First-principles data

* trigonal K2 Na1 Nb3 O9 in P3m1: DFT (PBE) alloy formation enthalpy from the R3m parent compounds KNbO3 and NaNbO3 2.494 meV per atom